DFT results

Compound	System	Theory	Remark	Free energy of activation ΔG_act (25 °C, max. rise from reactants or any prior minimum) [kJ mol⁻¹]
the aqueous oxidation of the Ge-Ge bond of GeH(OH)2-GeH3 (a cluster model of germanium) by H2O2 with HF	3 further explicit waters, etchant at 1 mol/L, its parts already together, an alternative to the lowest path found, multistep oxidation	LC-ωPBE-D3(BJ)/SMD//B3LYP-D4	this method missed its lab check; ωB97M-V's barriers for Ge and SiGe are far above those from measured etch rates	146.9
scission of the boron–oxygen bond of BF2-OSi(OH)3, a cluster model of borosilicate glass, by OH⁻ accompanied by N(CH3)4⁺ in water	3 further explicit waters, etchant at 1 mol/L, its parts already together, an alternative to the lowest path found, associative path	PBE0-D3(BJ)/SMD//B3LYP-D4	this method missed its lab check; rough, as a constrained structure stands in for a saddle	103.3